Calculated properties

Formula, Symmetry, System, Theory, Remark, Result, measured
Al₈Se₅S₃, P3m1, -, r²SCAN+D3(BJ), doubtful: it includes the strain energy of another functional's geometry, formation enthalpy -0.90 eV atom⁻¹, -
Ge₂Si₃, C2/m, "biaxial ε_∥ = -2%, (001) plane", Tersoff (force field), -, average volume per atom 20.5 Å^3/atom, -
B4 ZnO, -, -, PBE+U, -, effective mass of electrons 0.21 mₑ, electron mass 0.27 m_e (mean value)
Mo₂SiGe₃, Pm, at 15 GPa, DFT-PBEsol, -, average volume per atom 14.1 Å^3/atom, -
Pb₂BiNbO₆, Pmm2, at 2 GPa, r²SCAN+rVV10, -, longest center-to-vertex distance in the Pb coordination polyhedron 2.797 angstrom; (V − V_0)/V_0 -3.162 %, -
BaCaTi2O6, Imm2, -1% uniaxial strain along [100], DFT-PBE, -, mean lateral strain ε_lat 0.121 %, -
WNb₂Mo₃Co₇, R3m, "biaxial ε_∥ = -0.75%, (112̄0) plane", MACE-MPA-0 (machine-learned potential), -, average volume per atom 13.0 Å^3/atom, -
Ti₆AlSiC₄, P6̄m2, -, DFT-PBE, doubtful: it includes the strain energy of another functional's geometry, formation enthalpy -0.85 eV atom⁻¹, -
AlAg, C2/m, -0.5% biaxial strain in the (100) plane, PET-MAD-S 1.6 (machine-learned potential), -, strain energy 0.330 meV atom⁻¹; avg. in-plane stress (+ = tension) -0.620 GPa, -
HfTiCr₂N₄, P2/m, lattice fixed to that of HfTiV₂N₄, DFT-PBEsol, -, average nearest-neighbor distance 2.084 angstrom; average distance from the Cr site to its 6 nearest neighbors 2.074 angstrom, -
In₂Pb, Fd3̄m, -, PET-OMat-S (machine-learned potential), -, average volume per atom 29.5 Å^3/atom, -
rock salt TiN, -, +1% uniaxial strain parallel to [001], WC, -, electronic DOS in a window of about ±0.2 eV centered on the Fermi energy 0.425 states/eV per atom; Fermi-surface average of v_F 7.015 10⁵ m/s, -
ReFe3N, Pm-3m, -, DFT-PBEsol, -, net magnetization 0.90 μ_B/atom, -
Na7LiB4O10, P1, +2% biaxial strain in the (001) plane, DFT-PBE, -, strain energy 1.017 meV atom⁻¹; avg. in-plane stress (+ = tension) 0.649 GPa, -
Mg₂GeSiN₄, Pc, +1.5% uniaxial strain parallel to [010], DFT-PBE, -, calculated bandgap 3.21 eV, -
YSc₂Al₂N₅, R3m, -, MACE-MPA-0 (machine-learned potential), without LO-TO splitting, highest phonon wavenumber at q = 0 (without LO–TO splitting) 659 cm^-1, -
SnSi₂Ge₃, I4̄m2, "biaxial ε_∥ = -0.75%, (001) plane", DFT-PBE, -, average volume per atom 24.3 Å^3/atom, -
TaC, P6₃/mmc, at 10 GPa, DFT-PBE, -, DOS at the Fermi level 0.312 states/eV per atom; Fermi-surface average of v_F 6.361 10⁵ m/s, -
Ni3Fe, Fm-3m, -, DFT-PBE, -, formation enthalpy 0.02 eV atom⁻¹, -
TiSSe, -, 2D sheet, DFT-PBE, without LO-TO splitting, highest phonon wavenumber at q = 0 (without LO–TO splitting) 351 cm^-1, -
Sn₃PbO₄, -, "2D sheet, +0.8% in-plane uniaxial strain perpendicular to the shortest lattice vector", HSE06@PBE, doubtful, ionization potential 6.06 eV, -
CsK₃Hg₄Sb₄, P2/m, +4.5% uniaxial strain parallel to [100], PET-OMat-S (machine-learned potential), -, average volume per atom 38.9 Å^3/atom, -
TaNb₇P₈, Fmm2, -, DFT-PBE, doubtful: it includes the strain energy of another functional's geometry, formation enthalpy -1.02 eV atom⁻¹, -
InGa₃O₆, Cm, "uniaxial strain ∥ [001]: +2.4%, transverse dimensions constant", PET-OMat-S (machine-learned potential), -, strain energy 5.665 meV atom⁻¹; uniaxial stress (tension positive) 6.221 GPa, -